Calculated properties

r2SCAN predicts that WFe5Ir6 [Immm] has a D(EF) with spin-orbit interaction of 0.61 per eV per atom and a cohesive energy per atom with spin-orbit coupling (SOC) of 5.92 eV/atom.

r2SCAN predicts that Ga₄IrRh₃Sr₂ [P-4m2, No. 115] has a D(EF) with spin-orbit interaction of 0.38 per eV per atom.